Simulation summary

We ran r2SCAN meta-GGA on Cs10Zr5AsF27 (Cm) and found that its high-frequency dielectric constant is 2.70, its minimum optical vibrational frequency is 23 cm^-1, its maximum zone-center phonon frequency with LO-TO splitting is 567 cm^-1, its max. principal BEC of Zr is 11.26 e and its largest principal refractive index is 1.81. When K2Zn3O4 (C2/c) is calculated with r2SCAN meta-GGA, the high-frequency dielectric constant is 3.51, the min. optical phonon freq. (Γ point) is 83 cm^-1 and the maximum zone-center phonon frequency with LO-TO splitting is 640 cm^-1. We ran r2SCAN meta-GGA on Na3H(OH)2 (Cm) and found that its high-frequency dielectric constant is 2.46, its min. optical phonon freq. (Γ point) is 97 cm^-1, its maximum zone-center phonon frequency with LO-TO splitting is 3743 cm^-1 and its mean polar phonon frequency is 143 cm^-1. We ran r2SCAN meta-GGA on NbOCl3 (P-42_1m) and found that its high-frequency dielectric constant is 3.70. When GaAlF6 (R-3) is calculated with r2SCAN meta-GGA, the high-frequency dielectric constant is 2.10. When ScMgCuAsP (P3m1) is calculated with r2SCAN meta-GGA, the high-frequency dielectric constant is 15.25, the min. optical phonon freq. (Γ point) is 104 cm^-1 and the maximum zone-center phonon frequency with LO-TO splitting is 385 cm^-1. When Ac2MgZrO6 (P2_1/c) is calculated with r2SCAN meta-GGA, the high-frequency dielectric constant is 4.27, the min. optical phonon freq. (Γ point) is 66 cm^-1, the maximum zone-center phonon frequency with LO-TO splitting is 689 cm^-1 and the mean polar phonon frequency is 159 cm^-1. When NaAsF6 (R3) is calculated with r2SCAN meta-GGA, the high-frequency dielectric constant is 1.75, the min. optical phonon freq. (Γ point) is 70 cm^-1 and the maximum zone-center phonon frequency with LO-TO splitting is 744 cm^-1. We ran r2SCAN meta-GGA on Nb2O5 (C2) and found that its high-frequency dielectric constant is 5.21, its minimum optical vibrational frequency is 65 cm^-1, its maximum zone-center phonon frequency with LO-TO splitting is 989 cm^-1, its largest principal refractive index is 2.29 and its max. principal BEC of Nb is 9.55 e. When β-Li3PO4 (Pmn21) is calculated with r2SCAN meta-GGA, the high-frequency dielectric constant is 2.45. We ran r2SCAN meta-GGA on K8Li6Be6GeF30 (Pm-3) and found that its high-frequency dielectric constant is 1.69. When Be2ThB2O7 (Pmn2_1) is calculated with DFT (PBEsol), the high-frequency dielectric constant is 4.13, the min. optical phonon freq. (Γ point) is 66 cm^-1, the maximum zone-center phonon frequency with LO-TO splitting is 1182 cm^-1 and the mean polar phonon frequency is 117 cm^-1. We ran r2SCAN meta-GGA on Lu2CdTe4 (Fd-3m) and found that its high-frequency dielectric constant is 8.27. We ran r2SCAN meta-GGA on K2MoO3F2 (Pna2_1) and found that its high-frequency dielectric constant is 2.76, its min. optical phonon freq. (Γ point) is 34 cm^-1, its maximum zone-center phonon frequency with LO-TO splitting is 939 cm^-1 and its mean polar phonon frequency is 93 cm^-1. When Na2AuP (Cmcm) is calculated with r2SCAN meta-GGA, the high-frequency dielectric constant is 10.43, the minimum optical vibrational frequency is 46 cm^-1, the maximum zone-center phonon frequency with LO-TO splitting is 344 cm^-1 and the in-phase vibration frequency of Na and its periodic replicas is 147 cm^-1. We ran HSE06 hybrid DFT on CaHg2B6O12 (P-1) and found that its high-frequency dielectric constant is 2.73, its min. optical phonon freq. (Γ point) is 44 cm^-1 and its maximum zone-center phonon frequency with LO-TO splitting is 1607 cm^-1. We ran HSE06 hybrid DFT on RbHgGeF6 (P-1) and found that its high-frequency dielectric constant is 1.99, its min. optical phonon freq. (Γ point) is 28 cm^-1 and its maximum zone-center phonon frequency with LO-TO splitting is 701 cm^-1. When BeSiS (Pnma) is calculated with r2SCAN meta-GGA, the high-frequency dielectric constant is 7.94, the min. optical phonon freq. (Γ point) is 107 cm^-1, the maximum zone-center phonon frequency with LO-TO splitting is 643 cm^-1 and the mean polar phonon frequency is 421 cm^-1. When TaReO6 (R3) is calculated with DFT (PBEsol), the high-frequency dielectric constant is 6.94, the min. optical phonon freq. (Γ point) is -14 cm^-1 and the maximum zone-center phonon frequency with LO-TO splitting is 1043 cm^-1. We ran r2SCAN meta-GGA on Na5LuW4O16 (C2/m) and found that its high-frequency dielectric constant is 2.86, its min. optical phonon freq. (Γ point) is 31 cm^-1 and its maximum zone-center phonon frequency with LO-TO splitting is 990 cm^-1. We ran r2SCAN meta-GGA on Pb2Al2O5 (C2/c) and found that its high-frequency dielectric constant is 3.98, its min. optical phonon freq. (Γ point) is 39 cm^-1 and its maximum zone-center phonon frequency with LO-TO splitting is 949 cm^-1. We ran r2SCAN meta-GGA on NaIOF2 (Cmcm) and found that its high-frequency dielectric constant is 3.29, its min. optical phonon freq. (Γ point) is -175 cm^-1 and its maximum zone-center phonon frequency with LO-TO splitting is 565 cm^-1. When CsGaO2 (Cmc21) is calculated with r2SCAN meta-GGA, the high-frequency dielectric constant is 2.81, the min. optical phonon freq. (Γ point) is -30 cm^-1 and the maximum zone-center phonon frequency with LO-TO splitting is 859 cm^-1. When NaBr3 (R-3m) is calculated with r2SCAN meta-GGA, the high-frequency dielectric constant is 3.67, the min. optical phonon freq. (Γ point) is 57 cm^-1 and the maximum zone-center phonon frequency with LO-TO splitting is 231 cm^-1.